Formula  System  Method  Remark  Result
OH-terminated α-cristobalite SiO2(101) with 4.9 single Si-OH groups per nm²  band of the antisymmetric Si-O stretch of O bonded to two Si (one mode per cell) at the reacting site before the step O-SiH2I* + H2O → O-SiH2(OH)* + HI (earlier: SiH2I2 binds at O-H and loses I as HI), 1.6 nm² cell  r2SCAN+rVV10  -  d_avg of the bonds involved in the stretching mode 1.611 Å; Cartesian interatomic force constant along the bond 28.0 eV/Å²
(2×1)-reconstructed Si(100) surface with each dimer capped by one OH and one H and all OH on the same side of the row  band of the C-H stretch of CH2 bonded to C and N (the lower in wavenumber of 2 such; one mode per cell) at the reacting site after the step O-H* + Hf(NEtMe)4 → O-Hf(NEtMe)3* + HNEtMe, 1.2 nm² cell  PBEsol  the product may have lower forms  d_avg of the bonds involved in the stretching mode 1.114 Å
adsorbate-free β-Si3N4(0001) surface  band of the N-C stretch of CH2 bonded to C and N (mixed with the N-C stretch of CH3 bonded to N; skeletal bend at Si bonded to four N; the highest in wavenumber of 3 such; one mode per cell) at the reacting site after the step Hf(NEtMe)4 → Hf(NEtMe)3* + NEtMe*, 1.5 nm² cell  rev-vdW-DF2  the product may have lower forms  d_avg of the bonds involved in the stretching mode 1.454 Å
H/Ge(001)-(2×1) (fully covered apart from the reacting sites)  band of the Ge-Si stretch of SiH3 bonded to Ge (2 modes per cell) at the reacting site after the step Si2H6(g) → SiH3* + SiH3* (at the two atoms of one dimer (bare Ge and bare Ge)), 2.6 nm² cell  rev-vdW-DF2  the product may have lower forms  d_avg of the bonds involved in the stretching mode 2.396 Å
clean GaN(0001)-2×2 with Ga adatoms  band of the O-H stretch of OH bonded to Ga (one mode per cell) at the reacting site after the step H2O(g) → OH* + H* (at an adatom and the nearest rest atom (bare Ga and bare Ga)), 1.0 nm² cell  rev-vdW-DF2  the product may have lower forms  d_avg of the bonds involved in the stretching mode 0.975 Å
hydroxylated monoclinic HfO2(-111), with 2.3 terminal OH and 2.3 bridging OH per nm²  band of the Hf-O stretch of OH bonded to Hf (mixed with the motion of the slab's own bonds; torsion of OH bonded to Hf; one mode per cell) at the reacting site before the step O-H* + HfCl4 → O-HfCl3* + HCl, 1.3 nm² cell  r2SCAN+rVV10  -  d_avg of the bonds involved in the stretching mode 2.037 Å; Cartesian interatomic force constant along the bond 12.6 eV/Å²
pristine Cu(111)  band of the C-C stretch of CH bonded to two C (mixed with the bend of CH bonded to two C; the highest in wavenumber of 3 such; 2 modes per cell) at the reacting site after the step aniline → NHPh* + H* (aniline dissociates at a bond to H), 0.9 nm² cell  rev-vdW-DF2  the product may have lower forms  d_avg of the bonds involved in the stretching mode 1.399 Å
AlN(10-10) with NH2 and H coadsorbed one per site on all first-layer Al and N atoms respectively  band of the antisymmetric C-H stretch of CH3 bonded to N (the lower in wavenumber of 2 such; one mode per cell) at the reacting site after the step N-H* + Hf(NEtMe)4 → N-Hf(NEtMe)3* + HNEtMe, 0.9 nm² cell  r2SCAN+rVV10  the product may have lower forms  d_avg of the bonds involved in the stretching mode 1.103 Å
hydroxylated α-Al2O3(0001), with 15.3 bridging OH per nm²  band of the O-C stretch of CH3 bonded to O (the lower in wavenumber of 2 such; 2 modes per cell) at the reacting site after the step O-H* + Hf(OMe)4 → O-Hf(OMe)3* + MeOH, 1.4 nm² cell  r2SCAN+rVV10  the product may have lower forms  d_avg of the bonds involved in the stretching mode 1.404 Å; Cartesian interatomic force constant along the bond 22.5 eV/Å²; portion of the band attributable to the stated motion 67 %
hydroxylated cubic bixbyite In2O3(111) at a bridging OH coverage of 3.4 per nm²  band of the symmetric Si-C stretch of CH3 bonded to Si (one mode per cell) at the reacting site after the step O-H* + SiMe3(NMe2) → O-SiMe3* + HNMe2, 1.8 nm² cell  PBEsol  the product may have lower forms  d_avg of the bonds involved in the stretching mode 1.878 Å
clean Si0.25Ge0.75(001)-2×1  band of the antisymmetric Si-H stretch of SiH3 bonded to Si (one mode per cell) at the reacting site after the step Si2H6(g) → Si2H5* + H* (at the two atoms of one dimer (bare Si and bare Si)), 2.5 nm² cell  rev-vdW-DF2  the product may have lower forms  d_avg of the bonds involved in the stretching mode 1.496 Å
Si0.5Ge0.5(100)-(2×1), with one H on each dimer atom  band of the Ge-H stretch of GeH bonded to Ge and two Si (one mode per cell) at the reacting site after the step Si-H* + HfCl4 → Si-HfCl3* + HCl, 1.2 nm² cell  rev-vdW-DF2  one random arrangement of the alloy; the product may have lower forms  d_avg of the bonds involved in the stretching mode 1.551 Å